At the r2SCAN+U level, GaCrV2O6 (space group R3, No. 146) shows a mean electron effective mass of 3.90 m_e. At the r2SCAN+rVV10 level, Ba2BiPaS6 (space group C2/m, No. 12) shows a field gradient Vzz (Ba) of -6.44 ×10²¹ V/m², a field gradient's asymmetry (Ba) of 0.62, a quadrupole coupling size (Ba) of 36.8 MHz, a highest NQR line (Ba) of 19.5 MHz, a field gradient Vzz (Bi) of -2.09 ×10²¹ V/m² and a field gradient's asymmetry (Bi) of 0.45. According to r2SCAN, MnAu6Ge (space group I4/mmm) has a resistivity times mean free path along worst axis of 17.0 ×10⁻¹⁶ Ω m² and a spin polarisation of current of 14 %. At the r2SCAN with spin–orbit coupling level, C16H14 (space group C2/c, No. 15) shows a valence spin splitting of 0.00 meV, a valence spin splitting coefficient α of 0.00 eV Å, a conduction spin splitting of 0.00 meV and a conduction spin splitting coefficient α of 0.00 eV Å. According to HSE06, Ra2ThS4 (space group Pbam) has a theoretical least direct gap of 3.47 eV, a theoretical band gap with spin-orbit coupling of 3.44 eV and a theoretical least direct gap with spin-orbit coupling of 3.44 eV. At the r2SCAN level, NbV2Sn (space group P4/mmm, No. 123) shows an interband ε2 (3 eV) of 19 and an interband ε2 (5 eV) of 10. At the HSE06 level, KHg2CoO4 (space group I222, No. 23) shows a theoretical band gap of 2.22 eV. At the r2SCAN level, Sc2FeGe2 (space group C2/m) shows a nearest neighbours (Fe–Ge) of 2.34 Å and a nearest neighbours (Sc–Ge) of 2.77 Å. At the r2SCAN level, Y2Sc2Sn2O (space group I4/mmm, No. 139) shows an interband ε2 (0.5 eV) of 30, an interband ε2 (0.75 eV) of 20, an interband ε2 (1 eV) of 16, an interband ε2 (1.25 eV) of 13, an interband ε2 (1.5 eV) of 14 and an interband ε2 (2 eV) of 18. According to r2SCAN+rVV10, Ba2ZrTe4 (space group P21/m, No. 11) has an elastic constant (C46) of -4.7 GPa. According to r2SCAN, TiV2O4 (space group Fd-3m) has a Curie Weiss temperature of -1270 K. According to r2SCAN+U, ZnCoGe2O6 (space group P-1, No. 2) has a mean Bader basin volume (Zn) of 9.1 Å³, a mean Bader basin volume (Co) of 9.0 Å³, a mean Bader basin volume (Ge) of 7.8 Å³ and a mean Bader basin volume (O) of 13.0 Å³.